1. zinc-blende GaP (F-43m), O on P's site next to O on P's site, charge +2, atom: P with 4 Ga at 2.35 to 2.43 Å, 3.7 Å from the defect: HSE06 ΔSCF on r²SCAN geometries (remark: such values missed their lab check, which had only other elements; one k-point can split like atoms by about 0.3 eV) P 2p core-level shift relative to the perfect crystal 0.60 eV